Computed values

Task: estimate the LAK on r²SCAN geometries result for an O atom (bonded to 2 In, 1 Ga and 1 Zn; 3.01 Å from the defect) at an O vacancy (charge 0; the missing O was bonded to 1 In, 1 Ga and 2 Zn; nearest metals In at 1.6 Å, Zn at 1.8 Å, Ga at 2.3 Å, Zn at 2.8 Å and Ga at 3.4 Å) in amorphous InGaZnO4 (cooled at 270 K/ps) (remark: such values missed their lab check; a learned potential made the glass).
Answer: quadrupole coupling C_Q of ¹⁷O 2.62 MHz